DFT results

According to TASK, interstitial hydrogen near the interface of a HfO₂/SiO₂ stack on Si₀.₇₅Ge₀.₂₅(001) strained to the Si lattice (1.4 Å into the amorphous SiO2 from interface 1, the upper (001) face of Si0.75Ge0.25 against SiO2, bonded to 2 Si at charge +1, bonded to 1 Si at charge -1) (remark: one site in one model; its rebonding leaves an atom further out short of a bond; its depth differs with its charge; the same calculation in HSE06 missed its lab check) has an effective correlation energy U (charge 0) of 0.63 eV.
At the r2SCAN+rVV10 level, the oxygen interstitial (O_i) in the vicinity of the monolayer WSe₂/a-HfO₂ interface (0.1 Å into the monolayer WSe2 from interface 1, bonded to 1 Hf + 1 Se at charge 0, bonded to 3 Hf at charge -2) (remark: one site in one model; includes a wider rearrangement of the stack; the defect moves or rebonds away from this site; not converged with the cell's size; its depth differs with its charge; the same calculation in HSE06 missed its lab check) shows an effective correlation energy U (charge -1) of -2.10 eV.